DFT results

Calculations on Zr₆GeBi₂ (P6̄2m) with r2SCAN yield a density of states within about 0.2 eV of the Fermi level of 0.428 states/eV per atom.

With HSE06, we obtain for a neutral Ag monovacancy (V_Ag) in AgKRbP (P2₁/m) (32 atoms/cell) a calculated widest gap near the Fermi level of 1.524 eV and a calculated gap between filled and empty levels of 0.000 eV.

Calculations on a (110)-oriented surface of GaAu₂Y₃ (P4/mmm) (5.0 Å thick layer) with HISS yield a calculated band gap of 0.00 eV.

Calculations on a sheet of VPtSe4 with PBEsol+SOC yield a largest spin moment on one atom of 1.144 μB and a largest orbital moment on one atom, in size of 0.018 μB.

Calculations on NiSiSe (Pca21) with r2SCAN yield a volume of 15.4 Å³/atom.

Calculations on the (11-20) surface of Mg2Zn3Se4Te (R3m) (8.2 Å film) with r2SCAN yield a surface energy of 0.35 J/m2.

Calculations on ZnAl₂Ga₂RuSc₃ (Amm2) with PBEsol yield a volume of 17.1 Å³/atom.

Calculations on a (101̄0)-oriented surface of In₃AuYb₃Ge₂ (P6̄2m) (18.9 Å thick layer) with GAM yield a density of states within about 0.2 eV of the Fermi level of 0.361 states/eV per atom.

With r2SCAN, we obtain for Mo replacing Si (Mo_Si) in monoclinic Cu₂SiS₃ (1/6 substitution) a substitution energy of 0.77 eV.

With OFR2, we obtain for Pd₃Te₈ (R3̄) a density of states within about 0.4 eV of the Fermi level of 0.535 states/eV per atom.

With r2SCAN, we obtain for Mo replacing Si (Mo_Si) in C40 CrSi₂ (1/18 substitution) a substitution energy of 2.81 eV.

With LDA, we obtain for Ru replacing Fe (Ru_Fe) in Fe₂UP₂ (I4/mmm) (1/10 substitution) a density of states within about 0.4 eV of the Fermi level of 1.529 states/eV per atom, a spin polarisation near the Fermi level of 1.20 %, a net spin moment of the cell of 0.186 μB and a largest spin moment on one atom of 0.093 μB.

With PET-OMat-S+D3(BJ) (machine-learned potential), we obtain for a neutral Yb monovacancy (V_Yb) in calcite-type YbBO₃ (40-site supercell, all Δμ = 0 relative to the elemental phases) a formation energy of 14.99 eV.

Calculations on the (100) surface of SnGeO4 (Pmmm) (7.6 Å film) with r2SCAN yield an ionization energy of 6.81 eV.

With r2SCAN, we obtain for Er replacing Nb (Er_Nb) in palmierite-type Nb₂Ba₃O₈ (R3̄m) (1/4 substitution) a calculated widest gap near the Fermi level of 2.541 eV and a calculated gap between filled and empty levels of 0.430 eV.

Calculations on Bi₂V₃Hf (Cmcm) with PBEsol yield a net magnetic moment of 0.15 μB/atom.

With r2SCAN, we obtain for a neutral Si monovacancy (V_Si) (next to 6 Ti) in MoTi₅C₄Si₂ (P3m1) (48 atoms/cell) a density of states within about 0.4 eV of the Fermi level of 0.365 states/eV per atom.

With rev-vdW-DF2, we obtain for Pt₂Ru₃La₈ (P1̄) a density of states within about 0.4 eV of the Fermi level of 0.681 states/eV per atom.

Calculations on a neutral native Ni interstitial (Niᵢ) in Al₃NiY₃ (P1̄) (28 atoms/cell) with vdW-DF-C09 yield a density of states within about 0.4 eV of the Fermi level of 0.860 states/eV per atom.

With r2SCAN, we obtain for Al₂CuZn₂Te₆ (P1) a density of states within about 0.4 eV of the Fermi level of 0.361 states/eV per atom and an energy of mixing from Zn3Al2Te6 and Cu3Al2Te6 in the R3 structure of 16.69 meV/atom.

Calculations on TiAu4Zn3 (Cmmm) with BEEF-vdW yield a density of states within about 0.4 eV of the Fermi level of 0.516 states/eV per atom.

With HSE06, we obtain for RuSr₂H₆ (Fm3̄m) a calculated band gap of 3.67 eV.

With LDA, we obtain for a (010)-oriented surface of NbYO₄ (P2/c) (5.4 Å thick layer) an electron affinity of 3.26 eV.

Calculations on Ga₄Co₂Fe (I4/mmm) with PBEsol yield a volume of 13.0 Å³/atom.

With HSE06, we obtain for a neutral Pd monovacancy (V_Pd) in Bi₂PdLa (C2/m) (32 atoms/cell) a density of states within about 0.4 eV of the Fermi level of 0.449 states/eV per atom.

Calculations on the (010) surface of KCNSe (Pbcm) (10.0 Å film) with PET-OMAD-S (machine-learned potential) yield a surface energy of 0.17 J/m2.

Calculations on a (100) film of TaSiP (thickness ≈ 8 Å, indices referred to the ordered cell, V substituted for the outermost Ta) with PBEsol+SOC yield a density of states within about 0.2 eV of the Fermi level of 0.506 states/eV per atom, a largest spin moment on one atom of 0.428 μB and a largest orbital moment on one atom, in size of 0.016 μB.

With r2SCAN+D3(BJ), we obtain for Bi replacing vanadium (Bi_V) (site 2 of 2) in V₂Mo₂S₃Se₅ (Pm) (1/4 substitution) (remark: doubtful) a net spin moment of the cell of 2.316 μB.

With PBEsol, we obtain for a (112̄0)-oriented surface of Li₂KAsBr₆ (R3̄) (13.4 Å thick layer) a calculated band gap of 2.67 eV.

With rev-vdW-DF2, we obtain for Cd2Sn4Se5S (Cmmm) a density of states within about 0.4 eV of the Fermi level of 0.125 states/eV per atom and an energy of mixing from CdSn2S3 and CdSn2Se3 in the I4/mmm structure of 4.956 meV/atom.

With PBEsol, we obtain for Zn replacing Cr (Zn_Cr) in Cu3Au-type Pt₃Cr (1/8 substitution) a density of states within about 0.4 eV of the Fermi level of 1.064 states/eV per atom, a spin polarisation near the Fermi level of 56.43 %, a net spin moment of the cell of 17.63 μB and a largest spin moment on one atom of 2.683 μB.

With r2SCAN, we obtain for SrBa₃Se₃Te (Immm) an elastic Debye temperature of 213.9 K.